DFT results

Calculations on Na-doped CuAlS₂ (10^18.8 cm⁻³) grown at 700 °C with an anion share of 1 and a Cu share of 0.5 with HSE (33% exact exchange) defect energies with mass action yield a log10 of the compensating charge concentration in cm⁻³ of 15.91 and a supersaturation expressed as a chemical potential difference of 0.0552 eV.
With r2SCAN+rVV10, we obtain for the (001) surface plane of BrLuO in P4/nmm, #129 a specific surface energy of 0.15 J m⁻².
Calculations on AsLaRhSi₂ in I4mm, #107 with r2SCAN yield a ρ of 6.59 g/cm^3, a cohesive energy of 5.20 eV atom⁻¹ and a Fermi-level density of states of 0.292 per eV per atom.
Calculations on the (001) surface of Tl3AlF6 in C2/m (another cut) with r2SCAN+rVV10 yield a specific surface energy of 0.53 J m⁻².